Computed values

Sr₃Li₄Si₂N₆ (C2/m)
functional: r2SCAN meta-GGA
mass per unit volume: 3.92 g cm⁻³
cohesive energy per atom: 4.39 eV per atom

Sc₂CBr₂ (P3̄m1)
functional: r²SCAN+rVV10
mass per unit volume: 4.37 g cm⁻³
signed distance to the hull of all other phases (positive above): -56 meV/atom
cohesive energy per atom: 5.35 eV per atom